Within PBE0-D3(BJ)/SMD//B3LYP-D4, Sc-N bond breaking by H3PO4(aq) in ScN modeled as a ScCl2(H2O)-NHSc(OH)2(H2O) cluster (3 further explicit waters, etchant at 1 mol/L, a path on which the metal first binds the new group) (remark: this method missed its lab check; includes the metal's uptake of water; the metal may hold too few waters; forms with a further bridge, which can be much lower, were left out) is found to have a Gibbs free energy of association of the separated reactants into the reactant complex at 25 °C of -109.6 kJ mol⁻¹, a first transition-state free energy referenced to the reactants at infinite separation (scandium–oxygen bond formation, 25 °C) of -94.4 kJ mol⁻¹, a relative free energy of the pre-cleavage intermediate carrying a new non-aqua ligand on the metal (25 °C, sum of isolated reactants set to zero) of -137.4 kJ mol⁻¹ and a relative Gibbs energy of the post-reaction complex (25 °C, separated reactants as zero) of -190.4 kJ mol⁻¹.
Within PBE0-D3(BJ)//ωB97X-D3(BJ), the gas-phase dissociative electron attachment e⁻ + SbCl2(NEt2) → SbCl2⁻ + NEt2 (remark: not checked against measurements; a ground state's spin is unsure) is found to have a thermochemical reaction threshold ΔE(0 K) of 0.49 eV.
Within harmonic transition-state theory on optB88-vdW//rev-vdW-DF2, the decomposition of *Ru(CH2CHCHCH2)(CO)3 to *Ru(CH2CHCHCH2)(CO)2 and *CO on NH-modified Ru(0001) (NH coverage 7.5 nm⁻²) (1.59 nm² cell) (remark: the same calculation in rev-vdW-DF2 missed its lab check on clean surfaces' barriers; a ligand is bound by another atom than usual; the layer has a lower arrangement that the search missed; may be too fast, as any rise to the separated fragments isn't counted) is found to have a log10 of the rate constant of the forward reaction in s⁻¹ at 200 °C of 11.8, a log10 of the rate constant of the forward reaction in s⁻¹ at 300 °C of 12.1 and a log10 of the rate constant of the forward reaction in s⁻¹ at 400 °C of 12.3.
Within HSE06 hybrid DFT, vanadium (V, which isn't a vacancy) on Si's site next to a vacancy of C in 4H-SiC in P63mc (4H polytype, charge 0, spin 1/2, on the hexagonal site of C and the hexagonal site of Si, about Cs symmetry, nucleus: Si with 3 C at 1.86 to 1.90 Å, 2.79 Å from the atom with the most spin, mean of 2 alike) is found to have a net unpaired spin inside the atomic Voronoi polyhedron of -0.009 electrons, an integrated s spin density inside the atomic PAW sphere of -0.004 electrons and a p contribution to the site's PAW-sphere spin magnetisation of -0.002 electrons.
Within r2SCAN+rVV10, the band of the scissor of CH2 bonded to C and N (mixed with the antisymmetric deformation of CH3 bonded to C; the lower in wavenumber of 2 such; one mode per cell) at the reacting site before the step N-Hf(NH2)(NEtMe)2* + NH3 → N-Hf(NH2)2(NEtMe)* + HNEtMe (earlier: Hf(NEtMe)4 binds at N-H and loses NEtMe as HNEtMe, then NH3 replaces the grafted group's NEtMe with NH2, releasing HNEtMe) on β-Si3N4(0001) with 6.0 NH2/nm² and 6.0 NH/nm² (1.5 nm² cell) (remark: not checked against measurements) is found to have an infrared intensity I⊥ (per cell, field perpendicular to the surface plane) of 0.0 km/mol.
Within r2SCAN meta-GGA, the C–Ga complex (C(O)–Ga(Hf)) in ordered Hf0.5Zr0.5O2 in Pc (polar orthorhombic phase, Hf and Zr in alternate (001) planes, charge +1, at a 4-fold site of O, C1 symmetry, local vibrational mode: the highest of 2) (remark: its lab check passed, but had no case like this) is found to have a harmonic vibrational frequency shift on substituting ¹³C for the defect's ¹²C of -24.9 cm^-1 and a ¹⁶O → ¹⁸O isotope shift of the harmonic frequency for an O atom 1.45 Å from the defect C atom of -10.0 cm^-1.
Within r2SCAN on HSE06 geometries, the S–S complex (S(O)–S(O)) in wurtzite OZn in P6_3mc (charge +1, spin 1/2, about Cs symmetry, nucleus: S with 4 Zn at 2.27 to 2.34 Å, part of the defect and with the most spin, mean of 2 alike) (remark: this charge is never the stable one; the isotropic part lacks core polarization) is found to have a ³³S Fermi contact hyperfine coupling of 38.4 MHz and a dipolar part T of the ³³S hyperfine tensor (A∥ = A_iso + 2T) of 29.5 MHz.
F diffusion along the Σ11 (113)[1-10] symmetric tilt grain boundary in bcc Mo was studied in RPBE (remark: the same calculation in r2SCAN missed its lab check), where its barrier to interstitial diffusion of F along [1-10] equals 0.32 eV and its barrier to interstitial diffusion of F along [33-2] equals 2.33 eV.